{"compound": "MoSnNa2O6", "space_group": "R-3", "method": "PBEsol", "energy of formation [eV per atom]": -1.92}
{"compound": "TiZrSe4", "space_group": "P-4m2", "method": "SevenNet-0 (machine-learned potential)", "energy of formation [eV per atom]": -1.04}
{"compound": "copper(II) stannate", "space_group": "C2/m", "method": "PBE", "energy of formation [eV per atom]": -1.10}
{"compound": "CuPt-ordered Ga2PAs", "space_group": "R3m", "method": "WC", "energy of formation [eV per atom]": -0.35}
{"compound": "MoWSe4", "space_group": "P-6m2", "method": "SevenNet-l3i5 (machine-learned potential)", "remark": "doubtful: it includes the strain energy of another functional's geometry", "energy of formation [eV per atom]": -0.62}
{"compound": "SnSiO4", "space_group": "R-3m", "method": "SevenNet-0 (machine-learned potential)", "energy of formation [eV per atom]": -2.04}
{"compound": "Ga2NP", "space_group": "P3m1", "method": "PET-MAD-S 1.6 (machine-learned potential)", "energy of formation [eV per atom]": -0.33}
{"compound": "6H-zinc(II) sulfide", "space_group": "P63mc", "system": "starting from P63mc structure 1", "lab value": "ZnS (phase not stated): formation enthalpy = -48.5 kcal/mol (298 K)", "method": "MACE-MPA-0 (machine-learned potential)", "energy of formation [eV per atom]": -0.82}